Calculated properties

When Co incorporated on the Cr sublattice in Cr₂Mo (Fd3̄m, cubic) (site fraction 1/16) is calculated with PBEsol, the N(E) within ~0.4 eV of EF is 1.338 states/eV per atom.
When Ag4Cu5 (P3m1) is calculated with HSE06, the heat of formation is 0.1 eV/atom.
When Y incorporated on the Mg sublattice in chalcopyrite magnesium silicon arsenide (I4̄2d, tetragonal) (site fraction 1/16) is calculated with Hartree-Fock (remark: doubtful), the total magnetization of the cell is 1 Bohr magnetons.
We ran HSE06 on the (101) surface plane of Ga₄CuY₅ (P4/mmm, tetragonal) (slab thickness = 3.4 Å) (remark: doubtful: it includes the strain energy of another functional's geometry) and found that its surface formation energy is 1.3 J/m2.